r2SCAN+U run on CdF₆NiTl₂ (space group No. 225) finished: 3d orbital population per Ni atom (occupied states) = 8.1, normalized first moment of the occupied Ni 3d projected density of states about the VBM = -1.76 eV, 2p orbital population per F atom (occupied states) = 5.7, normalized first moment of the occupied F 2p projected density of states about the VBM = -2.76 eV